Calculated properties

Nb2V4O9 (space group P31, #144) by DFT (r2SCAN) -> maximum local magnetic moment 1.82 Bohr magnetons, saturation magnetization 0.00 T, energy of the lowest non-ferromagnetic order relative to the ferromagnetic state -235 meV per magnetic atom
CaAlSn5 (space group P-3m1, #164) by DFT (r2SCAN) -> crystallographic density Dx 5.01 g/cm3, energy above the convex hull of competing phases 26 meV per atom, atomization energy per atom 3.35 eV atom⁻¹, density of states at the Fermi energy 0.12 per eV per atom
YCrMoN4 (space group Cm, #8) by DFT (r2SCAN) -> crystallographic density Dx 4.92 g/cm3, energy above the convex hull of competing phases 120 meV per atom, atomization energy per atom 5.55 eV atom⁻¹, density of states at the Fermi energy 0.14 per eV per atom
Sr2NiIrO6 (space group C2/m, #12) by r2SCAN+U -> net magnetic moment μ 0.00 μB/atom
Mn(N2H4)(SO4) (space group Pccn), (111) surface by DFT (r2SCAN) -> surface energy γ 0.45 J/m^2
Zn2GaSbSe2 (space group P-3m1, #164) by r2SCAN+D4 -> crystallographic density Dx 5.27 g/cm3, energy above the convex hull of competing phases 219 meV per atom, density of states at the Fermi energy 0.25 per eV per atom
CaHg3As6O18Br2 (space group P1, #1) by DFT (r2SCAN) -> bulk modulus B0 42 GPa
Y5N4 (space group P21) by DFT (r2SCAN) -> net magnetic moment μ 0.00 μB/atom
BaPt5In2 (space group Imm2, #44) by DFT (r2SCAN) -> net magnetic moment μ 0.00 μB/atom
ScFe (space group I4/mcm) by DFT (PBEsol) -> rigidity modulus 38 GPa, Young's modulus 103 GPa
ZrNb2O7 (space group P21/c) by r2SCAN+rVV10 -> computed bandgap energy 3.18 eV
SrIn2RuO6 (space group P21, #4) by DFT (r2SCAN) -> crystallographic density Dx 6.90 g/cm3, energy above the convex hull of competing phases 120 meV per atom, atomization energy per atom 4.82 eV atom⁻¹